Calculations on NaZnCoH6 [P312] with SevenNet-0+D3(BJ) (machine-learned potential) yield an elastic constant C44 of 15.12 GPa, a Poisson's ratio (Hill average) of 0.338, a longitudinal speed of sound in a polycrystal of 4.386 km/s, a transverse speed of sound in a polycrystal of 2.169 km/s and an elastic Debye temperature of 353.8 K.